DFT results

* triuranium octaoxide(100) in Cmmm, t_film = 6.9 Å: PBEsol average nearest-neighbor distance 2.098 angstrom, slab thickness between the outermost nuclei 5.794 angstrom, minimum distance between any two atoms 2.062 angstrom
* BrCsHgI2(001) in P21/m, t_film = 8.2 Å: HSE06 average nearest-neighbor distance 2.905 angstrom, slab thickness between the outermost nuclei 6.106 angstrom, minimum distance between any two atoms 2.561 angstrom
* O4RhSb(010) in P21/c, t_film = 4.6 Å: HSE06 average nearest-neighbor distance 1.938 angstrom, slab thickness between the outermost nuclei 4.316 angstrom, minimum distance between any two atoms 1.891 angstrom
* AuV2(001) in C2/m, t_film = 5.9 Å: r2SCAN average nearest-neighbor distance 2.505 angstrom, slab thickness between the outermost nuclei 4.810 angstrom, minimum distance between any two atoms 2.423 angstrom
* ZrNb3N4 in P-6m2, (11-20) surface, 6.0 Å film: r2SCAN average nearest-neighbor distance 2.081 angstrom, slab thickness between the outermost nuclei 4.645 angstrom, minimum distance between any two atoms 2.000 angstrom
* Cu5Al4 in I4/mmm, (110) surface, 16.7 Å film: r2SCAN average nearest-neighbor distance 2.534 angstrom, slab thickness between the outermost nuclei 14.77 angstrom, minimum distance between any two atoms 2.505 angstrom
* Sc3RhNi2Sn3 in P-62m, (10-10) surface, 12.6 Å film: r2SCAN average nearest-neighbor distance 2.655 angstrom, slab thickness between the outermost nuclei 10.91 angstrom, minimum distance between any two atoms 2.569 angstrom
* Co3Ni(111) in Pm-3m, t_film = 10.0 Å: PBEsol average nearest-neighbor distance 2.411 angstrom, slab thickness between the outermost nuclei 7.971 angstrom, minimum distance between any two atoms 2.395 angstrom